Calculations on CaRu<sub>2</sub>CP(100) (Cmcm, No. 63) (thickness t = 7.5 Å) with mBEEF yield a density of states N(E) averaged over approximately E<sub>F</sub> ± 0.2 eV of 0.500 states/eV per atom.